Formula	Symmetry	System	Theory	Remark	Result
CdHgTe₇Zn₅	R3m, No. 160	neutral Hg_Zn (site 1 of 5), vs. pure elements, 42 atoms/cell	DFT-HSE06	doubtful: it includes the strain energy of another functional's geometry	defect formation energy 0.7 eV
AlPd₂Sr	Pmmn, No. 59	-	HSE03	-	calculated energy band gap 0.0 eV